Computed values

Calculations on an O dangling bond with two Hf back bonds close to the interface of amorphous HfO₂ on monolayer WSe₂ (1.6 Å into the a-HfO₂ from interface 1) with HSE06+D3(BJ) (remark: one site in one model) yield a total spin moment in charge state 0 of 1 μ_B, a d_min of the O atom (bond to Hf, q = 0) of 2.127 angstrom, an IAO partial charge on O (charge state 0) of -0.51 e and a largest atomic Hirshfeld spin population, on O, charge state 0 of 0.75 μ_B.
Calculations on the Al-for-Si substitution at an undercoordinated Si site (three Si–N back bonds, one dangling bond) near the interface in SiO₂-capped Si₃N₄ (2.0 Å into the a-Si₃N₄ from interface 1) with hybrid DFT (HSE06) (remark: one site in one model) yield a total spin moment in charge state +2 of 0.00 μ_B, a d_min of the Al atom (bond to N, q = +2) of 1.774 angstrom and an IAO partial charge on Al (charge state +2) of 1.17 e.
With hybrid DFT (HSE06), we obtain for Nb substitutional at the W site of freestanding single-layer 2H-WS₂ (remark: such sites, shapes and spins missed their lab check) a total spin magnetization for charge state -1 of 0.0 μ_B, a nearest-neighbor Nb–S distance in charge state -1 of 2.44 angstrom and a net Bader charge of Nb in the -1 charge state of 1.68 e.
With hybrid DFT (HSE06), we obtain for a Si dangling bond back-bonded to three Si atoms near the Al₂O₃/Si(001) interface (0.9 Å deep in Si, interface 1, top Al₂O₃/Si(001) interface) (remark: one site in one model) a total spin moment in charge state 0 of 1 μ_B, a shortest bond distance from the Si atom, to a neighboring Si, charge state 0 of 2.3 angstrom, an IAO partial charge on Si (charge state 0) of -0.02 e and a largest atomic Hirshfeld spin population, on Si, charge state 0 of 0.46 μ_B.